DFT results

Zn_4 on monolayer h-BN, minimum-energy surface-parallel geometry
functional: r2SCAN+rVV10
shortest Zn-Zn distance in the cluster: 2.65 Å
shortest bond length to surface B: 3.33 Å
sum of the Bader charges of the cluster atoms: 0.06 e
μ_spin(cluster), Hirshfeld: 0.0 Bohr magnetons
E_adh (vs. isolated cluster at its as-adsorbed geometry, positive if bound): 0.63 eV

Zn_2 cluster on the clean InP(110) surface, minimum-energy surface-parallel geometry
functional: r2SCAN+rVV10
shortest Zn-Zn distance in the cluster: 2.90 Å
shortest bond length to surface P: 2.46 Å
sum of the Bader charges of the cluster atoms: 0.41 e
μ_spin(cluster), Hirshfeld: 0.0 Bohr magnetons
E_adh (vs. isolated cluster at its as-adsorbed geometry, positive if bound): 1.99 eV

Zn_4 cluster adsorbed on the α-cristobalite SiO2(101) surface at a coverage of 4.9 single silanols/nm², energetically best mounded or standing shape
functional: r2SCAN+rVV10
shortest Zn-Zn distance in the cluster: 2.49 Å
shortest bond length to surface O: 2.26 Å
sum of the Bader charges of the cluster atoms: 0.10 e
μ_spin(cluster), Hirshfeld: 0.0 Bohr magnetons
E_adh (vs. isolated cluster at its as-adsorbed geometry, positive if bound): 0.56 eV

5-atom Zn nucleus on a Rh(111) substrate, minimum-energy surface-parallel geometry
functional: PBEsol
shortest Zn-Zn distance in the cluster: 2.66 Å
shortest bond length to surface Rh: 2.51 Å
sum of the Bader charges of the cluster atoms: 1.13 e
μ_spin(cluster), Hirshfeld: 0.0 Bohr magnetons
E_adh (vs. isolated cluster at its as-adsorbed geometry, positive if bound): 9.60 eV